With r2SCAN+rVV10, we obtain for anti-Ruddlesden-Popper Ca4Sb2O [I4/mmm] a hole effective mass in the ab plane of 0.39 m0 and a hole effective mass along [001] of 0.66 m0. Calculations on Cs2Th2S5 [Cmce] with r2SCAN+rVV10 yield a hole effective mass along [001] of 0.77 m0, a b-axis hole effective mass of 0.81 m0 and a hole mass along the a-axis of 48 m0.